| compound | space group | system | theory | remark | result |
|---|---|---|---|---|---|
| Y- and Ta-codoped o-HfO2 (Pca2₁), Y at 6.25% and Ta at 6.25% of the cation sublattice | - | (001)-oriented film at -2% epitaxial strain, biaxial, one Hf28Y2Ta2O64 special quasirandom structure, uniform switching through the t-phase | PBEsol | not checked against measurements | polarization reversal barrier 87.8 meV per formula unit; energy of the switched state relative to the initial state, with the dopant sites unchanged -3.7 meV per formula unit; c-axis spontaneous polarization, half the polarization change on switching 59.6 μC/cm² |
| polar orthorhombic (Pca21) ZrO2 with Al on 3.12% of the cation sites and H on 1.56% of the anion sites | - | 0 GPa, one Zr31AlO63H quasirandom supercell, lowest of the unconstrained ferroelectric switching paths found, 32 formula units | LDA | not checked against measurements | polarization reversal barrier 31.4 meV per formula unit |
| 3C-SiC | F-43m | Be on Si's site, 3C polytype, charge 0, spin 1, about C2v symmetry, nucleus: Si with 4 C at 1.87 to 1.90 Å, 1.87 Å from the atom with the most spin, mean of 4 alike | r2SCAN on HSE06 geometries | - | integrated spin magnetization in the atom's Voronoi volume 0.002 electrons |
| the gas-phase protolysis Si(CH3)3(N(CH3)2) + PH3 → CH3Si(CH3)2PH2 + HN(CH3)2 | - | - | ωB97X-D3(BJ) | - | Si–P internuclear separation for the new bond in the first-listed product 2.25 Å; Mayer bond order (MBO) of the newly formed Si–P bond in the first product 1.04; Si Hirshfeld charge (first product) 0.33 e; length of the newly formed H–N bond in the second product 1.01 Å; Mayer's bond order for the new hydrogen-nitrogen bond in the second-listed product 0.98 |